With sX-LDA, we obtain for As2Mg in Cmce (remark: doubtful: the gap is so narrow that the bands may be crossed or inverted) a computed VBM–CBM gap of 0.09 eV.

Calculations on Lu2W3O12 in C2/c with B1WC yield an optical transition energy (median) of 9.525 eV.

As measured, Sn (I41/amd) has a mean surface energy of 0.685 J/m² (at the melting point). Calculations on the (11-20) surface of hcp Sn in P63/mmc (10.1 Å film) with rVV10 (remark: doubtful: it includes the strain energy of another functional's geometry) yield a surface formation energy of 0.61 J/m2.

Calculations on KRbS4Sb2 in C2 with r2SCAN yield an average volume per atom of 31.6 A^3/atom.

Calculations on a neutral Zn vacancy in Ir5Ta4Zn in P4/mmm (40 atoms per supercell) with BEEF-vdW yield an electronic DOS in a window of about ±0.4 eV centered on the Fermi energy of 0.767 states/eV per atom.

Calculations on the (1 0 0) surface plane of N3TaZn2 in Cmc2_1 (14.6 Å thick) with r2SCAN yield a computed min. direct gap of 2.773 eV.

With mBEEF, we obtain for As2FeHf4Zr2 in Amm2 a formation energy of -0.63 eV/atom.

Calculations on the (1 0 0) surface plane of Al4CoNi2 in C2/m (4.4 Å thick) with r2SCAN (remark: doubtful: the k-mesh, or the interpolation on it, may be too coarse) yield a work function φ of 4.26 eV.

With HSE06, we obtain for a neutral Mg-on-In antisite (next to 4 In and 8 Mg) in Mg4In3Ga2 in C2/m (36-atom cell, from the pure elements) (remark: doubtful: it includes the strain energy of another functional's geometry) a defect formation enthalpy ΔHf of 0.15 eV.

Calculations on GaGePt2Y in P4/nmm with SevenNet-l3i5 (machine-learned potential) (remark: doubtful: it relaxed to a cell whose proportions differ from the given one's by over 8%) yield a bulk modulus B0 of 123 GPa.

Calculations on a Bi substitutional on Zn in stannite copper zinc germanium sulfide (site fraction 1/4) with LDA (remark: doubtful: it includes the strain energy of another functional's geometry) yield a ΔE_sub of 3.22 eV.

With PBEsol, we obtain for the (0 1 0) surface plane of ClHfSe2Tl in P2_1/m (11.3 Å thick) an electron affinity χ of 3.99 eV.

Calculations on Cl6Cs2HgPd in I4/mmm with optB88-vdW yield a computed min. direct gap of 1.484 eV.

Calculations on the (100) surface of Fr2RbNbTe4 in I-42m (13.8 Å film) with HSE06 (remark: doubtful: the cells may differ in a second way, such as a distortion that only some of them made, so their differences needn't come from the stated change) yield a computed min. direct gap of 1.798 eV.

Calculations on a W substitutional on Sr in Ca2PtSrY in P2/m (site fraction 1/6) with PBEsol yield an electronic DOS in a window of about ±0.4 eV centered on the Fermi energy of 0.930 states/eV per atom.

With r2SCAN, we obtain for As2CuIn4LiS4 in Pmn2_1 a lattice parameter a of 4.125 Å, a b of 8.267 Å, a c-axis lattice parameter of 16.89 Å, a calculated density of 4.657 g/cc, an average nearest-neighbor distance ⟨dNN⟩ of 2.450 Å and an average distance between As and its 4 nearest neighbours of 2.600 Å.